C18H16BrNO4 (space group #4) was studied in r²SCAN+rVV10, where its average partial charge on carbon by Bader partitioning equals 0.25 e, its average partial charge on hydrogen by Bader partitioning equals 0.11 e, its average partial charge on oxygen by Bader partitioning equals -1.20 e, its average partial charge on nitrogen by Bader partitioning equals -1.30 e and its average partial charge on bromine by Bader partitioning equals -0.06 e.